Calculations on a neutral Ba interstitial in Ba3Pt7Pd2 (C2/m) (36-atom cell, from the pure elements) with DFT-PBEsol (remark: doubtful: a label or description may not fit the structure that was computed) yield a ΔE_f of 3.22 eV.
With hybrid DFT (HSE06), we obtain for vanadium at the W position in a sheet of Ag2WSe4 (substitution level 1/4) an IP of 5.70 eV.
Calculations on a neutral H interstitial in Zr2PtGa2 (P4/mbm) (supercell of 30 atoms) with DFT (r2SCAN) yield a maximum host-atom displacement of 0.071 Å.
Calculations on ZrNbNiP (P21/m) with DFT (r2SCAN) yield a mean atomic volume of 15.5 Å³ per atom.
With DSH, we obtain for Co substituting for Se (site 2 of 3) in ZrSe3 (P21/m) (1 in 24) a net spin magnetization integrated over the cell of 3 μ_B and a highest spin moment of any atom of 2.701 μ_B.
With r2SCAN+rVV10, we obtain for Au at the Ni position in ZrNi2Si2 (I4/mmm) (substitution level 1/10) a substitutional energy of 1.48 eV.
With HISS, we obtain for the (010) surface of Cd4HgS4Se (Imm2) (8.3 Å film) a theoretical E_gap of 2.30 eV.
With HLE17, we obtain for YTiSi2O7 (C2) a highest spin moment of any atom of 0.948 μ_B.
With optPBE-vdW, we obtain for a neutral Cu-on-Mn antisite in MnCu2Ga (P4/mmm) (32-atom cell) an average DOS within approximately ±0.4 eV of the Fermi level of 0.458 states/eV per atom, a degree of spin polarisation around E_F of 0.87 %, a net spin magnetization integrated over the cell of 2.905 μ_B and a highest spin moment of any atom of 3.204 μ_B.
Calculations on BaSrZn2O4 (Amm2) with SevenNet-0 (machine-learned potential) yield a formation energy per atom of -2.07 eV per atom.
Calculations on a neutral Au-on-In antisite (site 1 of 2) in AuAg15In4 (P4/mmm) (40-atom cell) with DFT (r2SCAN) yield an average DOS within approximately ±0.4 eV of the Fermi level of 0.283 states/eV per atom.
Calculations on Cs5CuBi2 (R-3m) with MACE-MPA-0 (machine-learned potential) (remark: without LO-TO splitting) yield an ω_max(Γ) of 179 cm⁻¹.
Calculations on Nb4AuSiC2 (P-6m2) with MACE-MPA-0 (machine-learned potential) yield a polycrystalline shear modulus in the Voigt-Reuss-Hill approximation of 70.97 GPa, a Young's modulus (Voigt–Reuss–Hill average) of 187.9 GPa, an elastic modulus C11 of 251.3 GPa, an elastic modulus C12 of 120.7 GPa, an elastic modulus C13 of 147.2 GPa and an elastic modulus C33 of 272.2 GPa.
Calculations on Ga at the Sn position (site 4 of 6) in AuCuInSn3 (P3m1) (substitution level 1/18) with DFT-PBEsol yield an average DOS within approximately ±0.4 eV of the Fermi level of 0.387 states/eV per atom.
Calculations on a (010) slab of Sr2PdAuIn4 (Amm2) (9.1 Å thick layer) with DFT-PBEsol (remark: doubtful) yield an average DOS within approximately ±0.2 eV of the Fermi level of 0.614 states/eV per atom.
Calculations on the (11-20) surface of CdGa2HfO6 (P-3m1) (6.8 Å film) with HISS yield a theoretical E_g (direct) of 4.152 eV.
With rigid-ion Morse (force field), we obtain for SrCa3Zr4O12 (P-42m) a maximum phonon frequency at Γ (simulation cell) of 965.3 cm⁻¹.
Calculations on the (010) surface of MgCdTe2 (Cm) (4.6 Å film) with DFT (r2SCAN) yield a surface energy of 0.28 J m⁻².
Calculations on Sn at the Bi position (site 2 of 3) in Bi2Te (P-3m1) (substitution level 1/24) with MACE-MPA-0+D3(BJ) (machine-learned potential) yield a substitutional energy of -0.26 eV.
With hybrid DFT (HSE06), we obtain for V5Mo3 (P4/mmm) an average DOS within approximately ±0.2 eV of the Fermi level of 0.877 states/eV per atom.
Calculations on a (101) slab of TaNb2Mo3 (P4/mmm) (9.1 Å thick layer) with DFT (r2SCAN) yield a surface energy of 3.15 J m⁻².
Calculations on an ultrathin sheet of NbW2MoS8 (Pm) (layer number N = 1) with HSE06+D3(BJ) yield a theoretical E_gap of 0.00 eV.
With DFT-PBEsol, we obtain for W at the Ir position (site 1 of 2) in TaIr (Pmma) (substitution level 1/12) a substitutional energy of 1.87 eV.
Calculations on a (11-20) slab of CaYPd4Al2 (P-6m2) (6.5 Å thick layer) with mBEEF yield an average DOS within approximately ±0.2 eV of the Fermi level of 0.504 states/eV per atom.
With DFT (r2SCAN), we obtain for a (100)-cut slab of BaCdBiF (~9 Å thick, indexed on the ordered crystal's axes, outermost Bi replaced by As) an IP of 2.67 eV.
With HSE06+D3(BJ), we obtain for As at the Te position (site 2 of 2) in Pt2SSe2Te (Pm) (substitution level 1/4) an average DOS within approximately ±0.4 eV of the Fermi level of 0.128 states/eV per atom.
With DFT (r2SCAN), we obtain for Na at the Sc position in scheelite-type ScVO4 (substitution level 1/4) a substitutional energy of 8.95 eV.
With vdW-DF3-opt2, we obtain for a neutral missing Br atom in K2AuBr4 (P4/mmm) (supercell of 28 atoms) an average DOS within approximately ±0.4 eV of the Fermi level of 0.264 states/eV per atom.
With hybrid DFT (HSE06), we obtain for ordered Sn0.5Ge0.5Te (C2) a theoretical width of the largest electronic gap close to E_F of 0.425 eV and a theoretical energy separation between the highest filled and lowest empty states of 0.425 eV.
Calculations on WS3 (P6/mmm) with LAK yield an average DOS within approximately ±0.4 eV of the Fermi level of 0.427 states/eV per atom.
Calculations on InGa2Te3 (C2/m) with HSE06+D3 yield a mean atomic volume of 32.6 Å³ per atom.
With DFT (LDA), we obtain for a neutral H interstitial in YPtZnAl2 (I4mm) (supercell of 25 atoms) an average DOS within approximately ±0.4 eV of the Fermi level of 0.478 states/eV per atom.